DFT results

Sc4Cu2ZnAl [R-3m], (11-20) surface, 4.6 Å film
functional: HSE06 hybrid DFT
remark: doubtful: it includes the strain energy of another functional's geometry
surface energy per unit area: 1.40 J m-2

As2Li4Sr [R-3m, no. 166], (11-20) face, 4.4 Å film
functional: SCAN
remark: doubtful: it includes the strain energy of another functional's geometry
surface energy per unit area: 0.69 J m-2

V5Mo4Rh [P4/mmm], (110) surface, 4.3 Å film
functional: r2SCAN meta-GGA
surface energy per unit area: 2.78 J m-2

Ca4NSn2 [I4_1/amd, no. 141], (001) face, 21.5 Å film
functional: r2SCAN meta-GGA
surface energy per unit area: 0.53 J m-2

MnNb2Ta2 [I4/mmm, no. 139], (001) face, 8.1 Å film
functional: vdW-DF-cx
remark: doubtful: it includes the strain energy of another functional's geometry
surface energy per unit area: 3.29 J m-2

Rb2AgAuH6 [I4/mmm], (100) surface, 8.7 Å film
functional: HISS
remark: doubtful: it includes the strain energy of another functional's geometry
surface energy per unit area: 0.15 J m-2

WC-type SeZr [P-6m2, no. 187], (11-20) face, 15.9 Å film
functional: MS-PBEl
remark: doubtful: it includes the strain energy of another functional's geometry
surface energy per unit area: 1.43 J m-2

InO3Rh perovskite, (001) face, 5.3 Å film
functional: HSE03
remark: doubtful: it includes the strain energy of another functional's geometry
surface energy per unit area: 1.63 J m-2

AlB2-type CrB2 [P6/mmm], (10-11) surface, 3.9 Å film
functional: DFT (PBEsol)
surface energy per unit area: 2.08 J m-2

HfMgO6Y2 [P2_1/c, no. 14], (010) face, 11.3 Å film
functional: DFT (PBEsol)
surface energy per unit area: 1.41 J m-2

AsC2PTi4 [P-6m2, no. 187], (11-20) face, 6.3 Å film
functional: r2SCAN meta-GGA
surface energy per unit area: 2.23 J m-2

Ca3Sn [P6_3/mmc, no. 194], (10-11) face, 8.2 Å film
functional: SevenNet-l3i5 (machine-learned potential)
surface energy per unit area: 0.52 J m-2

Al3Co2Hf3Rh [P-62m, no. 189], (10-10) face, 11.9 Å film
functional: SevenNet-0 (machine-learned potential)
surface energy per unit area: 1.65 J m-2

As2BaCaZn [Cmc2_1, no. 36], (110) face, 12.5 Å film
functional: PET-OMat-S (machine-learned potential)
surface energy per unit area: 0.72 J m-2

Al2Pt8Rh [C2/m, no. 12], (001) face, 5.9 Å film
functional: r²SCAN+SOC
remark: doubtful: it includes the strain energy of another functional's geometry
surface energy per unit area: 1.83 J m-2

CrSbSe [P213], (001) surface, 9.4 Å film
functional: DFT (PBEsol)
surface energy per unit area: 0.82 J m-2

IrPTe [Pmn21], (010) surface, 9.8 Å film
functional: PET-MAD-S 1.6+D3(BJ) (machine-learned potential)
surface energy per unit area: 1.54 J m-2

CMg2NTi4 [P-3m1, no. 164], (11-20) face, 7.6 Å film
functional: DFT (PBEsol)
surface energy per unit area: 2.13 J m-2

CoGe4NiRu2 [Cm, no. 8], (010) face, 7.5 Å film
functional: r2SCAN meta-GGA
surface energy per unit area: 1.63 J m-2

Hg2S5Zn3 [Imm2, no. 44], (100) face, 3.9 Å film
functional: HISS+SOC
remark: doubtful: it includes the strain energy of another functional's geometry
surface energy per unit area: 0.29 J m-2

AuCuSr2 [P2_1/m, no. 11], (100) face, 11.5 Å film
functional: r2SCAN meta-GGA
surface energy per unit area: 0.57 J m-2

IrMoTaTi [F-43m, no. 216], (110) face, 8.9 Å film
functional: r2SCAN meta-GGA
surface energy per unit area: 2.91 J m-2

AlGa2Sr2 [C2/m, no. 12], (010) face, 9.2 Å film
functional: MACE-MPA-0 (machine-learned potential)
surface energy per unit area: 0.66 J m-2

RuScSi [P-62m, no. 189], (10-10) face, 5.9 Å film
functional: DFT (PBEsol)
surface energy per unit area: 2.42 J m-2